3R-tungsten disulphide, two-dimensional (2D) nanosheet, 2L | PET-MAD-S 1.6+D3(BJ) (machine-learned potential) | energy of cleavage 0.53 J m-2
BiSb5Te6 in P3m1, Pb substituting for Sb (site 3 of 5), 1 in 15 | PBE+D3(BJ) | unit-cell parameter a 4.314 angstrom | length of lattice vector c 23.48 angstrom | average of the 6 shortest interatomic distances from the doping site 3.175 angstrom | change in average atomic volume 0.408 %
MgYAg in P31m | rSCAN | density of states N(E) averaged over approximately EF ± 0.4 eV 0.806 states/eV per atom
Ca3MgSe4 in Pm-3m | LDA | formation energy -1.96 eV atom⁻¹
C49 TiSi2 in Cmcm | PBE | density of states N(E) averaged over approximately EF ± 0.4 eV 0.295 states/eV per atom
TiVO4 in Pmc2_1 | PW91 | magnetic moment 0.16 μB/atom
Mn2AlSb, (100) film, about 10 Å thick (on the ordered crystal's own axes), with As for the outermost Sb | r²SCAN | work function 4.17 eV
Li2ZnSi3 in Cm, Li_Si[0] (next to 3 Li and 4 Si), 24-atom supercell, referenced to the pure elements | PBE+D3 (remark: doubtful: it includes the strain energy of another functional's geometry) | formation energy 0.24 eV